Simulation summary

Within r2SCAN meta-GGA, Sc$_3$Cu$_4$Si$_4$ in Immm is found to have a real part of the relative permittivity at 633 nm of 0.24 and an optical dielectric constant (imaginary part, 633 nm) of 13.